We ran optB88-vdW//rev-vdW-DF2 on the surface reaction CH3N(C)CH_ads → CH3NC_ads + CH_ads over Rh(111) (remark: the same calculation in rev-vdW-DF2 missed its lab check) and found that its energy barrier for the surface reaction from the adsorbed initial state is 0.64 eV.
When the reaction CHC* → CH* + C* on Ni/Si-terminated NiSi(010) (axes b < a < c) is calculated with optB88-vdW//rev-vdW-DF2 (remark: the same calculation in rev-vdW-DF2 missed its lab check; the saddle has no imaginary mode on a rigid slab; the barrier may be too low, as DFT didn't follow the whole path), the energy barrier for the surface reaction from the adsorbed initial state is 0.85 eV.
When the reaction Ir(MeCp)* → Ir(cyclo[C(CH2)CHCHCHCH])* + H* on Ir(111) is calculated with rev-vdW-DF2 (remark: this method missed its lab check; the barrier may be too low, as DFT didn't follow the whole path), the energy barrier for the surface reaction from the adsorbed initial state is 0.96 eV.
When the reaction RuH(PF3)3* → Ru(PF3)3* + H* on Ru/Si-terminated CsCl-type RuSi(110) is calculated with rev-vdW-DF2 (remark: this method missed its lab check), the energy barrier for the surface reaction from the adsorbed initial state is 1.06 eV.
When the reaction TaCp2* → Ta(cyclo[CCHCHCHCH])(Cp)* + H* on Si-terminated TaSi2(10-12) is calculated with optB88-vdW//rev-vdW-DF2 (remark: the same calculation in rev-vdW-DF2 missed its lab check; the surface itself rearranges), the energy barrier for the surface reaction from the adsorbed initial state is 0.33 eV.
When the reaction SiFI* → SiF* + I* on Si-terminated hexagonal MoSi2(10-11) is calculated with r²SCAN+rVV10//rev-vdW-DF2 (remark: the same calculation in rev-vdW-DF2 missed its lab check; the surface itself rearranges), the energy barrier for the surface reaction from the adsorbed initial state is 0.33 eV.
When *AlHBr → *AlH + *Br on Al3Ti(110) (Al-terminated) is calculated with optB88-vdW//rev-vdW-DF2 (remark: the same calculation in rev-vdW-DF2 missed its lab check; the top lies below the separated reactants or products), the energy barrier for the surface reaction from the adsorbed initial state is 0.22 eV.
We ran RPBE//rev-vdW-DF2 on the reaction cyclo[CCHCH2CHCHCHCHCH]* → cyclo[CCCH2CHCHCHCHCH]* + H* on Cu(111) and found that its energy barrier for the surface reaction from the adsorbed initial state is 1.13 eV.
When the reaction Mo(NH3)Br3* → Mo(HBr)(NH2)Br2* on Mo/N-terminated β-Mo2N(001) is calculated with rev-vdW-DF2 (remark: this method missed its lab check; the barrier may be far too high, as the path may not begin at the reactant's lowest pose; only an estimate, as no saddle converged), the energy barrier for the surface reaction from the adsorbed initial state is 1.48 eV.
We ran r²SCAN+rVV10//rev-vdW-DF2 on the bond scission of adsorbed CCH2CH2CCCH2CHC that gives CCH2CH2CCCHCHC* and H* on ruthenium (0001) (remark: the same calculation in rev-vdW-DF2 missed its lab check) and found that its energy barrier for the surface reaction from the adsorbed initial state is 0.69 eV.
When the surface reaction Mo(C2H4)Br3_ads → MoBr3_ads + C2H4_ads over Mo(110) is calculated with r²SCAN+rVV10//rev-vdW-DF2 (remark: the same calculation in rev-vdW-DF2 missed its lab check; a lower path, on which other bonds change too, may exist; a reactant or product has no intact minimum; further bonds break past the saddle), the energy barrier for the surface reaction from the adsorbed initial state is 0.87 eV.
When the fragmentation of surface-bound AlCp(N(CH3)2)2 into Al(N(CH3)2)2 and cyclopentadienyl adsorbates on the aluminum/scandium-terminated (111) facet of Al3Sc is calculated with rev-vdW-DF2 (remark: this method missed its lab check), the energy barrier for the surface reaction from the adsorbed initial state is 0.26 eV and the transition-state energy referenced to the vapour-phase reactant is -1.90 eV.
When the reaction ring-C6* → chain-C6* on Si-terminated PtSi(011) (axes b < a < c) (chain-C6: a chain of bare carbon atoms, ring-C6: a ring of bare carbon atoms) is calculated with r²SCAN+rVV10//rev-vdW-DF2 (remark: the same calculation in rev-vdW-DF2 missed its lab check; the surface itself rearranges), the energy barrier for the surface reaction from the adsorbed initial state is 0.34 eV.
When W(CH3)* → W* + CH3* on the W(110) surface is calculated with optB88-vdW//rev-vdW-DF2 (remark: the same calculation in rev-vdW-DF2 missed its lab check), the energy barrier for the surface reaction from the adsorbed initial state is 0.35 eV.
When the reaction Ni(PF3)* → Ni* + PF3* on Si-terminated NiSi2(111) is calculated with optB88-vdW//rev-vdW-DF2 (remark: the same calculation in rev-vdW-DF2 missed its lab check), the energy barrier for the surface reaction from the adsorbed initial state is 1.12 eV.
We ran rev-vdW-DF2 on the elementary step PH2* + * → PH* + H* on θ-CuAl2(001) with Al termination (remark: this method missed its lab check) and found that its energy barrier for the surface reaction from the adsorbed initial state is 0.44 eV.
We ran r²SCAN+rVV10//rev-vdW-DF2 on F loss from SiF3* to give SiF2* and F* on Si-terminated C49-TiSi2(021) (a axis shortest, b axis longest) (remark: the same calculation in rev-vdW-DF2 missed its lab check) and found that its energy barrier for the surface reaction from the adsorbed initial state is 0.88 eV.
We ran optB88-vdW//rev-vdW-DF2 on the reaction N2* → 2 N* on Si-terminated CoSi2(111) (remark: the same calculation in rev-vdW-DF2 missed its lab check; the surface itself rearranges; a much lower path may exist) and found that its energy barrier for the surface reaction from the adsorbed initial state is 2.13 eV and its transition-state energy referenced to the vapour-phase reactant is 2.00 eV.
When the elementary step SiClCH3(ad) → CH3(ad) + SiCl(ad) on TiSi(210) terminated by Si atoms (axis order b < c < a) is calculated with rev-vdW-DF2 (remark: this method missed its lab check), the energy barrier for the surface reaction from the adsorbed initial state is 1.24 eV.
When the reaction NH* → H* + N* on Si-terminated MnP-type RhSi(011) (axes b < a < c) is calculated with r²SCAN+rVV10//rev-vdW-DF2 (remark: the same calculation in rev-vdW-DF2 missed its lab check), the energy barrier for the surface reaction from the adsorbed initial state is 1.73 eV.
When the reaction Hacac* → acac* + H* on Al/Co-terminated CoAl(110) (Hacac: acetylacetone (enol), acac: acetylacetonate) is calculated with rev-vdW-DF2 (remark: this method missed its lab check), the energy barrier for the surface reaction from the adsorbed initial state is 0.23 eV and the transition-state energy referenced to the vapour-phase reactant is -1.31 eV.